Calculated properties

crystal; system; method; remark; result
bare amorphous InGaZnO4; "surface O atom (bonded to Ga, Zn and In, and to Al of the adsorbate; 1.7 Å below the adsorbate-free surface's top heavy atom) beside intact adsorbed AlCl3, coverage 0.86 per nm²"; PBEsol ΔSCF on r2SCAN+rVV10 geometries; "its lab check passed, but had no case like this; one small patch, and a learned potential made the glass"; "EB(O 1s) (adsorbate-free surface E_vac = 0, calibrated to one experimental line) 536.87 eV; O 1s core-level shift with respect to the substrate line 0.78 eV"
α-cristobalite SiO2(101) slab with single (Q3) silanols at a coverage of 4.9 nm⁻²; "O atom (in Cl3H2HfO3Si; bonded to H and Si; accepting an H bond from O, donating an H bond to O; one of 2 alike) of the adsorbed product of the step Si-O-H* + HfCl4 → Si-O-HfCl3* + HCl (earlier: SiCl4 binds at O-H and loses Cl as HCl, then H2O replaces the grafted group's Cl with OH, releasing HCl (three times)), coverage 0.61 per nm²"; PBEsol ΔSCF on r2SCAN+rVV10 geometries; "not checked against measurements; the product may have lower forms"; oxygen 1s core-electron binding energy shift (ΔCEBE) from O bonded to 2 H in gaseous H2O -1.97 eV